{"formula": "Al2O6SrZr", "sg": "R32, rhombohedral", "xc": "PBEsol", "remark": "doubtful", "Zr-site bond length averaged over the 3 nearest neighbours [Å]": 2.057}